{"formula": "triclinic RbLi2BiBr5Cl", "sg": "P1, No. 1", "xc": "PBEsol", "bulk modulus B0 [GPa]": 13}
{"formula": "tetragonal Pt2RhAl", "sg": "P4/mmm, No. 123", "xc": "r2SCAN+rVV10", "electronic DOS in a window of about ±0.2 eV centered on the Fermi energy [states/eV per atom]": 0.614, "average band velocity magnitude at EF [10⁵ m/s]": 5.292}
{"formula": "NbCo", "sg": "P2/m", "xc": "r2SCAN", "mean distance between the cobalt site and the 12 closest atoms [Å]": 2.696}
{"formula": "monoclinic Al2Se2S", "sg": "Cm, No. 8", "xc": "r2SCAN+D4", "remark": "doubtful: it includes the strain energy of another functional's geometry", "heat of formation [eV per atom]": -1.1}
{"formula": "trigonal AlB5N6", "sg": "P3m1, No. 156", "case": "under 10 GPa pressure", "xc": "r2SCAN", "atomic volume [A^3/atom]": 6}
{"formula": "VO", "sg": "P4/nmm", "xc": "PBEsol+DMFT", "largest long-lived d-shell local moment in the paramagnetic state [μB]": 0.498, "maximum instantaneous local moment of a d shell [μB]": 1.787, "quasiparticle mass renormalisation": 1.761}
{"formula": "tetragonal Ta2Pd3Ag", "sg": "P4mm, No. 99", "xc": "MACE-MPA-0 (machine-learned potential)", "lowest Γ-point phonon frequency excluding acoustic modes (imaginary reported as negative) [cm^-1]": 85.74}
{"formula": "L12 Ni3Ge", "sg": "Pm-3m, No. 221", "case": "-4.5% isotropic strain within the (111) plane", "xc": "r2SCAN", "remark": "doubtful: the average over energy may be far from the value at the Fermi level itself, and can even change the other way", "electronic DOS in a window of about ±0.2 eV centered on the Fermi energy [states/eV per atom]": 0.522}
{"formula": "monoclinic B4N2AsP", "sg": "Pm, No. 6", "case": "under 4.5 GPa pressure", "xc": "HSE06", "remark": "doubtful", "computed lowest direct bandgap [eV]": 1.038}
{"formula": "tetragonal MnPdCuGe2", "sg": "I-4m2, No. 119", "xc": "r2SCAN", "heat of formation [eV per atom]": 0.0}
{"formula": "rhombohedral B2Al3P2As3", "sg": "R3m, No. 160", "xc": "PBEsol", "remark": "doubtful", "electron effective mass m* [mₑ]": 0.27}
{"formula": "tetragonal MgPd5Se", "sg": "P4/mmm, No. 123", "xc": "PET-OMat-S (machine-learned potential)", "Voigt–Reuss–Hill shear modulus [GPa]": 44.49, "aggregate Young's modulus Y (VRH) [GPa]": 119.1, "elastic constant C11 [GPa]": 167.6, "elastic constant C12 [GPa]": 102.5, "elastic constant C13 [GPa]": 101.7, "elastic constant C33 [GPa]": 160.5}